compound & symmetry & functional & remark & energy of formation [eV per atom] \\
\hline
CMo3Si & Cmcm & HSE06 hybrid DFT & doubtful: it includes the strain energy of another functional's geometry & -0.21 \\